DFT results

- CO₂ (#136), at a pressure of 1.5 GPa: HSE06+D3 (remark: doubtful: two programs disagree under rVV10) change in volume -12.36 %
- Ta₂TiSi₂C₅ (#156), at a pressure of 5 GPa: r²SCAN change in volume -2.329 %
- V-Mo-Cr compound V₃Mo₂Cr₄ (#164), at a pressure of 20 GPa: r²SCAN change in volume -6.647 %
- Ba₄O₃ (barium oxide) (#166), at a pressure of 1 GPa: r²SCAN change in volume -2.204 %